{"compound": "bare β-Ga2O3(010)", "system": "surface O atom (bonded to H and 2 Ga; 0.1 Å below the adsorbate-free surface's top heavy atom) beside the adsorbed product of the step H2 → H* + H* (H2 dissociates at a bond to H), coverage 0.73 per nm²", "method": "r2SCAN on r2SCAN+rVV10 geometries", "remark": "the surface is metastable, as it has a lower form; the product may have lower forms", "initial-state Bader charge of O (no core hole) [e]": -1.33, "Bader atomic charge q(O) in the core-hole final state, hole charge counted [e]": -0.82}
{"compound": "amorphous ternary oxide containing indium and gallium in a mole ratio of 1 to 1", "system": "O atom (of a hydroxyl; neighbours In at 2.14 Å (which has 5 O), In at 2.19 Å (5 O), In at 2.34 Å (5 O); H at 1.020 Å; 1.02 Å from the defect) at interstitial H (charge -1; as a hydroxyl; nearest metals Ga at 2.5 Å, In at 2.5 Å, In at 2.7 Å, In at 2.7 Å and In at 2.8 Å)", "method": "r2SCAN", "remark": "not checked against measurements; a learned potential made the glass; it may ionize in a larger cell; metals trap two of the electrons, and in HSE06 such forms are almost never as stable as charge +1; includes a lasting rearrangement of the glass; without the cell's charged background, about 0.2 eV higher per unit of positive charge; with the core hole its sign may differ", "initial-state O 1s core-level shift (CLS) from the mean O binding energy in the defect-free film [eV]": 0.70, "change in the atom's initial-state O 1s binding energy on introducing the defect [eV]": 1.15}
{"compound": "amorphous ternary oxide containing gallium and zinc in a mole ratio of 1 to 5", "system": "O atom (bonded to 5 Zn; 3.70 Å from the defect) at interstitial H (charge -1; as a hydroxyl; nearest metals Ga at 2.4 Å, Zn at 2.6 Å, Zn at 2.7 Å, Zn at 2.8 Å and Zn at 2.8 Å)", "method": "LAK on r2SCAN geometries", "remark": "such values missed their lab check; a learned potential made the glass; metals trap two of the electrons, and in HSE06 such forms are almost never as stable as charge +1; includes a lasting rearrangement of the glass", "C_Q(¹⁷O) [MHz]": 2.32}
{"compound": "silicon vacancy (V_Si) near the interface of SiO2 with (110)-oriented Si0.75Ge0.25 coherently strained to silicon", "system": "Si0.75Ge0.25 side, 6.7 Å from interface 1, Ge_2Si_2 site, EF at Si0.75Ge0.25 VBM, Si chemical potential from Si", "method": "HISS", "remark": "one site in one model; not checked against measurements", "ΔHf (q = +1) [eV]": 4.10, "ΔHf (q = 0) [eV]": 4.09, "ΔHf (q = -1) [eV]": 4.82, "ΔHf (q = -2) [eV]": 5.96, "ΔHf (q = -3) [eV]": 7.55}
{"compound": "Rh2Si", "space_group": "Pnma", "system": "off-center N on the Rh site, Wyckoff 4c site of Rh, shortest interatomic distance 2.39 Å (to Si)", "method": "PBEsol", "remark": "not checked against measurements", "formation energy above that of the most favorable N site, at the Si-rich extreme where the formation energy of a native defect falls to zero [eV]": 0.51}
{"compound": "amorphous InGaZnO_x (In/Ga/Zn molar ratio 1/2/1)", "system": "O atom (bonded to 1 In, 2 Ga and 1 Zn; 3.40 Å from the defect) at an O vacancy holding one H (charge -1; as H on metal; the missing O was bonded to 1 In and 2 Zn; nearest metals Zn at 1.7 Å, Zn at 1.9 Å, In at 2.3 Å, Ga at 3.3 Å and Ga at 3.7 Å)", "method": "HSE06 on r2SCAN geometries", "remark": "such values missed their lab check; a learned potential made the glass; metals trap two of the electrons, and in HSE06 such forms are almost never as stable as charge +1", "C_Q(¹⁷O) [MHz]": -2.60}
{"compound": "pseudomorphic Al0.25Ga0.75As layer on a GaAs(001) substrate", "system": "As atom (bonded to 1 Al at 2.43 Å and 3 Ga at 2.45 to 2.48 Å; 4.1 Å from the defect's centre; 4.9 Å into the Al0.25Ga0.75As from the interface) at Ga on As's site (charge -1; spin moment 1 μB; 4.9 Å into the Al0.25Ga0.75As from the interface) in a stack", "method": "HSE06", "remark": "one small model of the interface; the alloy is an ordered stand-in; not converged with the cell's size", "q_IAO(As) in the ground state [e]": -0.14}
{"compound": "amorphous ternary oxide containing indium and gallium in a mole ratio of 2 to 1", "system": "In atom (bonded to 6 O at 2.09 to 2.39 Å), melt-quench model no. 7, without defects", "method": "r2SCAN", "remark": "such values missed their lab check, which had only other elements; a learned potential made the glass", "C_Q(¹¹⁵In) [MHz]": 92, "EFG asymmetry parameter η": 0.68}
{"compound": "BAs (F-43m) with Zn on 6.25% of the B sites (2.3×10²¹ cm⁻³)", "system": "periodic array of neutral dopants, at the undoped r2SCAN lattice, no spin-orbit coupling", "method": "LAK on r2SCAN geometries", "remark": "not checked against measurements", "host-core-aligned shift of the valence band maximum (VBM) with doping [eV]": 0.428, "unfolded spectral weight of the valence band maximum [%]": 80, "Zn contribution to the valence band maximum [%]": 8.3, "shift of the conduction band minimum on doping, referenced to the host atomic cores [eV]": 0.156, "conduction-band-edge spectral weight after doping [%]": 95, "Zn contribution to the conduction band minimum [%]": 3.4}
{"compound": "aqueous cleavage of the Si-F bond of Si(SiH3)3-F (a cluster model of silicon after a halogen's etch) by HO2⁻ (keeping its O-O bond)", "system": "plus 3 explicit H2O, etchant conc. 1 M, proceeding associatively", "method": "r2SCAN-D4/SMD//B3LYP-D4", "remark": "this method missed its lab check; another of the molecules may react from a side branch more easily", "ΔG‡ at 25 °C (maximum rise in G from the reactants or any prior minimum) [kJ mol⁻¹]": 34.4, "log10 of the pseudo-first-order Eyring rate constant per bond in s⁻¹ at 25 °C and 1 mol/L etchant": 6.8}
{"compound": "SiO2(101) surface (α-cristobalite) bearing 4.9 OH/nm² as single silanols", "system": "reaction O-GaEt2* + OH → O-GaEt(OH)* + Et (ligand's substitution by a radical; following O-H* + GaEt3 → O-GaEt2* + C2H6; the grafted Ga is bonded to one O and one OH of the surface), cell cross-section 1.63 nm² parallel to the surface", "method": "RPBE//r2SCAN+rVV10", "remark": "not checked against measurements; an electron probably moves on adsorption; the surface has already gained unpaired spins", "energy of adsorption before reaction, with negative values for bound states [eV]": -2.12}
{"compound": "zinc-blende SiGe", "system": "Ag dopant on a Si site, an ordered alloy, charge +1, spin 1, about Cs symmetry, nucleus: Ag with 4 Ge at 2.52 to 2.58 Å, part of the defect, 2.52 Å from the atom with the most spin", "method": "r2SCAN on HSE06 geometries", "local spin population from Voronoi analysis [electrons]": 0.264}
{"compound": "a shorted capacitor of polar (Pca21) Hf0.5Zr0.5O2 (001) between Ti(0001) electrodes", "system": "8 cation planes thick, ordered alloy, hcp Ti strained to fit the film, abrupt single-domain model, polarization counted from cubic fluorite, at the interface that the polarization points away from", "method": "r2SCAN+rVV10", "remark": "not checked against measurements; the film became distorted at an interface", "number of contacts per unit area between film O and electrode Ti atoms [per nm²]": 22.7, "d_min(O_film–Ti_electrode) [Å]": 2.07, "average O(film)–Ti(electrode) bond length [Å]": 2.14, "number of contacts per unit area between film Hf and electrode Ti atoms [per nm²]": 13.9, "d_min(Hf_film–Ti_electrode) [Å]": 2.94, "average Hf(film)–Ti(electrode) bond length [Å]": 3.46}
{"compound": "Ag at the Σ13 (31-40)[0001] symmetric tilt grain boundary in hcp Ru", "system": "most stable site, one solute atom per 0.83 nm²", "method": "r2SCAN", "solute-to-nearest-Ru distance for the Ag solute [Å]": 2.72, "Bader charge of the Ag solute [e]": -0.05, "Voronoi volume VV of solute Ag [Å³]": 16.7}
{"compound": "HfO2", "space_group": "Pca21", "system": "N on O's site, on the O site with 3 Hf neighbours at a mean 2.10 Å, net spin 1 μB at charge +4 and 0 μB at charge +3", "method": "HISS", "remark": "it has rearranged away from the named sites; one charge is never the lowest (negative U); this method missed its lab check", "(4+/3+) defect level above the top of the valence band [eV]": 1.41, "(4+/3+) defect level below the bottom of the conduction band [eV]": 5.56}
{"compound": "NbSi2", "space_group": "P6_222", "system": "diffusion of interstitial Rh", "method": "r2SCAN", "local magnetic moment on Rh in the transition state [Bohr magnetons]": 0, "transition-state relaxation volume [Å³]": 19.4, "shortest Rh–Si separation in the transition-state geometry [Å]": 2.19, "shortest Rh–Nb separation in the transition-state geometry [Å]": 2.58}
{"compound": "outward migration of F at the CsCl-structured RuSi(110) surface with mixed Ru/Si termination", "system": "1.4 F atoms/nm², from the lowest-energy site at a depth of 2.15–4.3 Å to the lowest-energy site within 2.15 Å below the surface", "method": "BEEF-vdW + harmonic transition-state theory on rescaled rev-vdW-DF2 geometries and vibrations", "remark": "not checked against measurements; the shallow and deep sites lie at nearly one depth; rough, as the saddle is mainly a motion of other atoms", "log10 of the rate coefficient in 1/s at 200 °C": 11.4, "log10 of the rate coefficient in 1/s at 300 °C": 11.7, "log10 of the rate coefficient in 1/s at 400 °C": 11.8}
{"compound": "4H-SiC (P63mc) doped with 7.6×10²⁰ cm⁻³ Tl (1.56% of the C sublattice)", "system": "neutral dopant in a periodic supercell, hexagonal site with 4 Si neighbors, undoped r2SCAN lattice parameters, 3m site symmetry, without SOC", "method": "HSE06 on r2SCAN geometries", "remark": "not checked against measurements; another form is close in energy, and other methods may prefer it", "change in energy on doping of the lowest minority-spin level arising from the splitting of the conduction band edge [eV]": -0.140, "spectral weight carried by the lowest level split from the bottom of the conduction band, for minority spin [%]": 21, "shift of the second-lowest minority-spin CBM-derived level upon doping [eV]": 0.063, "minority-spin spectral weight carried by the second-lowest level arising from the splitting of the conduction band minimum (CBM) [%]": 72}
{"compound": "clean Ir(111)", "system": "band of the C-H stretch of CH bonded to two C, Ir and Pt (2 modes per cell) at the reacting site after the step Pt(MeCp)Me3 → C9H15Pt* + H* (Pt(MeCp)Me3 dissociates at a C-H bond of the ring's methyl), cell covering 1.0 square nanometres", "method": "r2SCAN+rVV10", "remark": "not checked against measurements; the product may have lower forms", "IIR per cell (E ⊥ surface) [km/mol]": 0.4}
{"compound": "gas-phase dissociation NbF4(NEtMe)⁻ → NbF3(NEtMe)⁻ + F", "method": "ωB97M-V//ωB97X-D3(BJ)", "remark": "not checked against measurements", "0 K dissociation energy [eV]": 6.01}
{"compound": "Al(C2H5)* + H* → Al* + C2H6* on the Al-terminated NiAl(100) surface", "method": "rev-vdW-DF2", "remark": "this method puts whole depositions too far uphill", "reaction energy with each species adsorbed separately [eV]": 0.34}
{"compound": "gaseous RuI2(CO)", "system": "name: carbonyldiiodoruthenium", "method": "G0W0@ωB97X-D3(BJ)//ωB97X-D3(BJ)", "remark": "not checked against measurements", "negative of the energy of occupied level 7 relative to vacuum, counted from the highest, degenerate levels grouped [eV]": 10.5, "negative of the energy of occupied level 8 relative to vacuum, counted from the highest, degenerate levels grouped [eV]": 10.8, "negative of the energy of occupied level 9 relative to vacuum, counted from the highest, degenerate levels grouped [eV]": 11.4, "negative of the energy of occupied level 10 relative to vacuum, counted from the highest, degenerate levels grouped [eV]": 11.6, "negative of the energy of occupied level 11 relative to vacuum, counted from the highest, degenerate levels grouped [eV]": 12.1, "negative of the energy of occupied level 12 relative to vacuum, counted from the highest, degenerate levels grouped [eV]": 12.2}
{"compound": "amorphous InGaZnO_x (In/Ga/Zn molar ratio 1/3/6)", "system": "O atom (bonded to 1 In and 2 Zn; to 1 In and 3 Zn without the defect; 2.73 Å from the defect) at an O vacancy (charge +2; the missing O was bonded to 1 Ga and 3 Zn; nearest metals Zn at 2.2 Å, Ga at 2.3 Å, Zn at 2.5 Å, Zn at 2.6 Å and Ga at 3.1 Å)", "method": "r2SCAN", "remark": "not checked against measurements; a learned potential made the glass; includes a lasting rearrangement of the glass; without the cell's charged background, about 0.2 eV higher per unit of positive charge; with the core hole its sign may differ", "initial-state O 1s core-level shift (CLS) from the mean O binding energy in the defect-free film [eV]": -0.42, "change in the atom's initial-state O 1s binding energy on introducing the defect [eV]": 0.16}
{"compound": "A-La2O3", "system": "defect pair of an O vacancy and an Y dopant on a La site, charge -1, spin 1/2, on the O site with 6 La at a mean 2.73 Å, about C1 symmetry, nucleus: La with 7 O at 2.31 to 2.76 Å, 3.96 Å from the atom with the most spin", "method": "PBEsol on HSE06 geometries", "remark": "this charge is never the stable one; the defect's images may have set the spin's place", "local spin population from Voronoi analysis [electrons]": 0.008}
{"compound": "V2AlC", "space_group": "P6_3/mmc", "system": "Mn+1AXn (MAX) phase, pulled along [10-10], remaining stress components fully relaxed", "method": "r2SCAN", "true stress σ at a tensile strain of 30% [GPa]": 31.4, "true stress σ at a tensile strain of 32.5% [GPa]": 30.7}
{"compound": "AlN(0001) with a 3:4 ratio of adsorbed F to top-layer Al", "system": "surface Al atom (bonded to F and 3 N; 1.7 Å below the adsorbate-free surface's top heavy atom; one of 2 alike) beside intact adsorbed ZrCl4, θ = 1.00 nm⁻²", "method": "HSE06 ΔSCF on r2SCAN+rVV10 geometries", "remark": "its lab check passed, but had no case like this; the slab has an unscreened polarization field; the slab's own field lowers the top's lines by roughly 0.55 eV against the substrate's; its calibration, in a metal, may not carry over; a bond of the surface opens", "binding energy Eb of the aluminum 2p3/2 level with respect to the vacuum level of the surface without adsorbates (calibrated to one measured line) [eV]": 79.75}
{"compound": "gaseous ScH(NEtMe)2⁺", "system": "doublet, rearranged, cation of: bis(ethylmethylamido)hydridoscandium", "method": "ωB97X-D3(BJ)", "zero-point vibrational energy [eV]": 6.130}
{"compound": "amorphous Ga-Zn oxide (Ga:Zn = 2:1)", "system": "Ga atom (neighbours O at 1.84, 1.85 and 1.97 Å; H at 1.56 Å; nearest metal Zn at 3.06 Å; 1.56 Å from the defect) at interstitial H (charge -1; as H on metal; nearest metals Ga at 1.6 Å, Ga at 2.0 Å, Ga at 2.5 Å, Ga at 3.1 Å and Zn at 3.4 Å)", "method": "r2SCAN", "remark": "such values missed their lab check; a learned potential made the glass; usually not the lowest form at this charge; the sign means little, as η is near 1", "⁷¹Ga quadrupole coupling C_Q (eQV_zz/h) [MHz]": 18.5, "EFG asymmetry parameter η": 0.95}
{"compound": "amorphous GeSe", "system": "reaction Ge-Ge + HCl → Ge-Cl + H-Ge of one molecule with one Ge-Ge bond, at one 2.58 Å bond picked for a low transition state, with the attacked Ge bonded to 3 Se and 1 Ge, and the leaving Ge to 1 Se and 2 Ge at angles of 93° and 97° to the bond", "method": "transition-state theory on r2SCAN+rVV10", "remark": "not checked against measurements; a learned potential made the glass; may be several orders of magnitude too high; the attacked bond doesn't fully break; no tunnelling or back reaction", "log10 of the first-order rate constant in s⁻¹ at 25 °C for a molecule adjacent to the bond": 4.7, "log10 of the reaction rate per bond in s⁻¹ at 25 °C, in equilibrium with the gas at 1 bar": -8.4}
{"compound": "intermediate of the gas-phase ligand exchange MoO2(acac)2 + BH3 → MoH(O)2(acac) + BH2OC(CH3)(CHC(CH3)(O))", "system": "singlet, with both the old and the new bonds; acac: acetylacetonate", "method": "ωB97X-D3(BJ)", "scissile Mo–O bond distance [Å]": 1.96, "Mayer bond order of the Mo–O bond broken in the reaction": 0.65, "scissile B–H bond distance [Å]": 1.24, "Mayer bond order of the B–H bond broken in the reaction": 0.68, "Mo-H bond distance (bond that forms during the reaction) [Å]": 2.10, "Mo–H Mayer BO (bond made in the reaction)": 0.25}
{"compound": "isolated Al adatom on Cu(100) under 3% biaxial compressive strain", "method": "transition-state theory on PBEsol with r2SCAN+rVV10's prefactor", "remark": "not checked against measurements", "rate constant k_hop(25 °C) per path, easiest direction [s⁻¹]": 15000, "rate constant k_hop(100 °C) per path, easiest direction [s⁻¹]": 810000, "rate constant k_hop(250 °C) per path, easiest direction [s⁻¹]": 7.7e+07, "rate constant k_hop(400 °C) per path, easiest direction [s⁻¹]": 9.6e+08}
{"compound": "CuCl bulk phase", "space_group": "F-43m", "system": "etch reaction CuCl(s) + 2 PMe3(g) → CuCl(PMe3)2(g)", "method": "HSE06-D3(BJ)//r2SCAN+rVV10", "remark": "only r2SCAN+rVV10 has a lab check's verdict", "overall reaction energy per removed atom [eV]": -0.61}